r²SCAN run on amorphous InGaO_x (In/Ga = 1/5), 15 O atoms (those within 4 Å of the defect) at an O vacancy (charge 0; the missing O was bonded to 3 Ga; nearest metals Ga at 1.9 Å, Ga at 2.2 Å, Ga at 2.4 Å, Ga at 2.6 Å and Ga at 3.9 Å) (remark: not checked against measurements; a learned potential made the glass) finished: average initial-state O 1s core-level binding energy shift relative to the same atoms in the defect-free structure = 0.07 eV
r²SCAN+rVV10 run on carbon-doped HfO2, monoclinic P21/c polymorph, 3.12% anion-site substitution, 3.12% of O sites vacant as compensation, Hf32C2O60 supercell, zero stress (remark: not checked against measurements) finished: bulk modulus (Voigt–Reuss–Hill average) = 218 GPa, shear modulus G (VRH) = 101 GPa
r²SCAN run on diamond (C), V_{C}-Sn_{C} complex, total magnetic moment 1 μB for q = +1 and 2 μB for q = 0 (remark: such values missed their lab check) finished: effective phonon energy at charge +1, +1/0 configuration coordinate = 134 meV, E(q = 0, R_eq of q = +1) − E(q = 0, R_eq of q = 0) = 0.03 eV, Huang–Rhys factor S for relaxation in charge state 0 from the geometry of charge state +1 = 0.19, effective phonon energy at charge 0, +1/0 configuration coordinate = 135 meV, full width at half maximum of the emission band at 0 K for electron capture at charge +1 = 0.14 eV
r²SCAN+rVV10 run on orthorhombic (Pca2_1) HfO2(001) ferroelectric capacitor with W(110) electrodes at zero bias, 8 cation planes thick, bcc W strained to fit the film, abrupt single-domain model, polarization counted from cubic fluorite, with 1/2 O added for each outermost cation at its top interface, at the top electrode (remark: this method missed its lab check; includes any change in the interface's bonding) finished: change in electron Schottky barrier height on polarization reversal (P away from minus toward the electrode) = -0.12 eV, λ_eff of the electrode/film interface = -0.009 Å
B3LYP-D4/C-PCM run on intermediate in the aqueous cleavage of the Si-Si bond of SiH3-SiH3 (a cluster model of silicon) by HF, 6 further explicit waters, etchant at 1 mol/L, associative path; at this point: adduct finished: Si–Si(leaving group) distance = 2.348 Å, Si–F distance to the incoming group = 1.891 Å, new bond–leaving group bond angle = 92 deg
PBEsol on r²SCAN geometries run on hexagonal AlTa2C (P6_3/mmc), vacancy-mediated indium diffusion, on the Al sublattice, in a pair with one Al vacancy (remark: the same calculation in r2SCAN missed its lab check; diffusion in real samples may be far faster) finished: Q with thermal equilibrium vacancies (relative to bulk Al) = 3.58 eV
r²SCAN on HSE06 geometries run on m-HfO2, Cu_{i}-Sr_{Hf} complex, charge +2, spin 1/2, about C1 symmetry, nucleus: Hf with 7 O at 2.01 to 2.45 Å, 2.04 Å from the atom with the most spin finished: Voronoi atomic spin population ρ = -0.014 electrons
GGA-PBEsol run on perovskite-type CaTiO3/CaHfO3 superlattice with (111) interfaces, P21/c symmetry, 3/1 cation layers per period, zero-stress geometry, a ≤ b ≤ c in pseudocubic notation, single-domain state at constant strain and 0 K (remark: the same calculation in r2SCAN+rVV10 missed its lab check; r2SCAN+rVV10 overestimates undoped CaTiO3's permittivity) finished: minimum principal static relative permittivity = 106, second-largest principal static dielectric constant = 145, largest principal static dielectric constant = 162
rev-vdW-DF2 run on bilayer of GaSe-type Ga2SSe (Se-Ga-Ga-S from the bottom) on HfS2 in AbC AccA stacking, stacking sequence read from the bottom up, capital letters denote anions, lattice-matched by strain (remark: not checked against measurements) finished: electrostatic potential jump from the vacuum below to the vacuum above = -197.8 mV, ω_shear (rigid layers) = 14.9 cm-1, rigid-layer breathing mode frequency = 30.2 cm-1
harmonic transition-state theory on r²SCAN+rVV10//rev-vdW-DF2 run on dissociation of adsorbed (CH3)2NNH2 into adsorbed N(CH3)2 and adsorbed NH2 on Ru(0001) bearing 1.9 1,3-cyclohexadiene molecules per nm², 1.59 nm² cell, chd: 1,3-cyclohexadiene (remark: the same calculation in rev-vdW-DF2 missed its lab check on clean surfaces' barriers; may be too fast, as any rise to the separated fragments isn't counted) finished: 200 °C forward rate constant, log10(k/s⁻¹) = 9.5, 300 °C forward rate constant, log10(k/s⁻¹) = 10.2, 400 °C forward rate constant, log10(k/s⁻¹) = 10.6
r²SCAN run on amorphous In-Ga-Zn-O (In:Ga:Zn = 2:3:1), In atom (bonded to 5 O; 2.88 Å from the defect) at interstitial H (charge +1; as a hydroxyl; nearest metals Ga at 2.6 Å, Zn at 2.6 Å, In at 2.7 Å, In at 2.7 Å and In at 2.7 Å) (remark: not checked against measurements; a learned potential made the glass; the structure isn't a minimum in HSE06; includes a lasting rearrangement of the glass; without the cell's charged background, about 0.2 eV higher per unit of positive charge; with the core hole its sign may differ) finished: ΔE_B(In 1s, initial state) with respect to the pristine-film In average = 0.18 eV, In 1s binding energy shift in the initial-state approximation, relative to the same atom without the defect = 0.00 eV
r²SCAN run on Mg interstitial in a-Y2O3, q = +2, mean over supercells (remark: not checked against measurements; a learned potential made the glass) finished: ΔE‡ for 10 Å migration from the lowest-energy site = 3.21 eV
transition-state theory with Eckart tunneling on PW6B95-D3(BJ)//ωB97X-D3(BJ) run on the gas-phase silylation MoO2F2 + SiH2Cl2 → MoO2(SiHCl2)F + HF (remark: not checked against measurements) finished: log10 of the high-pressure-limit rate constant (cm³ molecule⁻¹ s⁻¹) at 300 °C = -30.1
RPBE on rescaled r²SCAN geometries run on trigonal Al3Ni2 (P-3m1), suspended (11-20)-oriented film, 0.2 nm in thickness,, 1 monolayer (remark: this method missed its lab check on elements' work functions) finished: work function = 4.42 eV
HSE06 on r²SCAN geometries run on amorphous InGaO_x (In/Ga = 2/1), O atom (bonded to 2 In and 1 Ga; 3.53 Å from the defect) at an O vacancy holding two H (charge +2; as one H on metal and a hydroxyl; the missing O was bonded to 1 In and 2 Ga; nearest metals Ga at 1.8 Å, Ga at 2.0 Å, In at 2.6 Å, In at 3.3 Å and In at 3.3 Å) (remark: such values missed their lab check; a learned potential made the glass; includes a lasting rearrangement of the glass) finished: oxygen-17 quadrupolar coupling C_Q = 3.14 MHz
TASK on r²SCAN geometries run on CdTe (F-43m) with Br on 1.56% of the Te sites (2.3×10²⁰ cm⁻³), periodic array of neutral dopants, at the undoped r2SCAN+rVV10 lattice, no spin-orbit coupling (remark: not checked against measurements) finished: Fermi level relative to the conduction band minimum = 0.641 eV